First-principles data

Compound, Symmetry, Case, Functional, Remark, Result
tetragonal InAl₂As₂Sb, I-4m2, "(100) surface, 10.6 Å film", HSE06, -, ionization potential 5.3 eV
monoclinic W₃MoS₂Se₆, Cm, "substitutional Ta on the W site (next to 6 Se), 1 in 6", PET-OMat-S+D3(BJ) (machine-learned potential), -, substitution energy -0.7 eV
rhombohedral YInSe₂, R3m, "neutral Y vacancy defect, 28-atom cell, from the pure elements", HSE06, doubtful: it includes the strain energy of another functional's geometry, defect formation energy 4.9 eV
monoclinic B₆P₃AsSb₂, Cm, "neutral P-on-B antisite (next to 4 P), 36-atom cell", HSE06, -, calculated widest gap near the Fermi level 0.601 eV; calculated gap between filled and empty levels 0.000 eV
hexagonal Ca₆CuPdGa₆Sn₄, P-62m, -, optB88-vdW, doubtful: it includes the strain energy of another functional's geometry, energy of formation -0.6 eV per atom
hexagonal Zr₂V₃Ir, P6₃/mmc, "(10-10) surface, 8.9 Å film", r2SCAN+SOC, doubtful: it includes the strain energy of another functional's geometry, surface energy 2.5 J/m²
NaC4N3, P-1, "B substituting for C (site 2 of 4), 3.12% B", PBEsol, -, net spin moment of the cell 1 μB; largest spin moment on one atom 0.161 μB
cubic Pd₁₃Te₃, Fd-3m, "substitutional Se on the Te site (site 1 of 2), 1 in 6", r2SCAN+SOC, -, density of states within about 0.4 eV of the Fermi level 0.598 states/eV per atom
monoclinic YSc₂Hf₃N₆, C2/m, "(010) surface, 14.4 Å film", HSE06, -, work function 2.5 eV
tetragonal MgMnSi, P4/nmm, -, HSE06, -, calculated band gap 0.0 eV
orthorhombic Hf₂MoZn₂, Cmmm, "substitutional W on the Mo site, 1 in 7", N12, doubtful: it includes the strain energy of another functional's geometry, substitution energy 0.3 eV
Hf2Zn2Ga, P4/mbm, -, LDA, doubtful: it includes the strain energy of another functional's geometry, energy of formation -0.3 eV per atom
hexagonal ErH₃O₃, P6₃/m, -, HSE06, not the ground state, net moment 0.4 μB per atom
MoOBr4, I4, -, r2SCAN+rVV10, -, lattice constant a 8.884 Å; lattice constant c 3.933 Å
monoclinic Zn₅SSe₂Te₂, Cm, "(010) surface, 8.2 Å film", PBEsol, -, surface energy 0.3 J/m²
Sc4Co2Au, R-3m, "(0001) surface, 7.1 Å film", MS-B86bl, -, density of states within about 0.2 eV of the Fermi level 0.801 states/eV per atom
hexagonal Ti₂ZnN, P6₃/mmc, -, SCAN+rVV10, -, density of states within about 0.4 eV of the Fermi level 0.491 states/eV per atom
Mn2IrCo2NiGa2, P-4m2, "Fe substituting for Co (site 1 of 2), 1 in 8", r2SCAN+rVV10, -, substitution energy 0.8 eV
orthorhombic RbK₃Na₂Li₂Te₄, Fmm2, -, SCAN, doubtful, hole mass (harmonic mean over directions) 0.778 m_e
Ti3CN2, P4/nmm, "neutral N vacancy (site 2 of 2), 48-atom cell, from the pure elements", PET-MAD-S 1.6 (machine-learned potential), -, defect formation energy 3.0 eV
tetragonal MnAl₄, I4/m, "(110) surface, 4.4 Å film", WC, -, calculated band gap 0.0 eV
monoclinic K₆Fe₂O₅, Cm, "substitutional Cl on the O site (site 2 of 3), 1 in 10", PBEsol+U, -, net spin moment of the cell 1 μB; largest spin moment on one atom 3.526 μB
monoclinic NbAs₂, C2/m, "substitutional W on the Nb site, 1 in 16", HSE06, doubtful: it includes the strain energy of another functional's geometry, substitution energy 1.5 eV
Li2GeZrSe4, P2/m, "P substituting for Se (next to 2 Ge, 3 Li and 1 Zr), 12.5% P", PBEsol, -, calculated gap between filled and empty levels 0.000 eV
rocksalt HfC, Fm-3m, -, GAM, -, density of states within about 0.4 eV of the Fermi level 0.161 states/eV per atom
trigonal NaLiTa₂S₄, P-3m1, "(11-20) surface, 8.3 Å film", mBEEF, -, calculated band gap 0.3 eV
monoclinic Hf₂V₂C₃, C2/m, "substitutional Zr on the Hf site, 1 in 10", r2SCAN+SOC, doubtful: it includes the strain energy of another functional's geometry, substitution energy 0.1 eV
monoclinic Mg₂Al₃InTe₈, Pm, -, WC, doubtful: it includes the strain energy of another functional's geometry, energy of formation -0.5 eV per atom
rhombohedral PdNi₂Si₄, R-3m, -, PBEsol, doubtful, density of states within about 0.4 eV of the Fermi level 0.268 states/eV per atom
orthorhombic Ir₅AuZn₆, Immm, "neutral Au-on-Ir antisite (site 1 of 3), 24-atom cell, from the pure elements", SevenNet-l3i5 (machine-learned potential), -, defect formation energy -0.1 eV
cubic AgBC₄N₄, P-43m, "substitutional Ti on the Ag site, 1 in 4", r2SCAN, doubtful, largest spin moment on one atom 1.249 μB
Ti₅Sb₃, -, "slab model of the (101) surface, about 7 Å thick, with Hf for the outermost Ti", PBEsol, -, calculated band gap 0.0 eV